When the etch step (*O)SiF3 + *Si-F → *O-*Si + SiF4(g) (SiF4 leaving, with a neighbour's F; once the site has reacted with 1 HF) on α-quartz SiO2(0001) with 9.7 F per nm² (1.44 nm² cell) is calculated with HSE06-D3(BJ)//r2SCAN+rVV10 (remark: r2SCAN+rVV10 missed its lab check on barriers), the reaction barrier is 3.04 eV and the reverse barrier from the adsorbed products is 0.77 eV.
When CH₂CH₂OH adsorbed on a Ru(0001) slab already carrying 3.1 Me-amd per nm² (1.59 nm² cell, Me-amd: N,N'-dimethylacetamidinate) is calculated with rev-vdW-DF2, the closest C(ads)–Ru(surf) contact is 2.15 angstrom, the max. C-H bond length (adsorbate) is 1.14 angstrom, the C–C bond length in the adsorbate is 1.54 angstrom, the carbon–oxygen bond length in the adsorbate is 1.42 angstrom and the oxygen–hydrogen bond length in the adsorbate is 1.00 angstrom.